Simulation summary

* Pt5Ge2Si3 in C2/m: PBE DOS within ~0.2 eV of EF 0.354 states/eV per atom
* La2FeVO6 in #123: MACE-MPA-0 (machine-learned potential) lowest zone-center optical phonon frequency (negative if imaginary) -96.93 cm^-1